[B2GP-PLYP-D3(BJ)//ωB97X-D3(BJ)] gas-phase dissociative electron attachment e⁻ + MoO2Cl(OtBu) → MoO2(OtBu) + Cl⁻ (remark: not checked against measurements): thermochemical reaction threshold ΔE(0 K) = 0.96 eV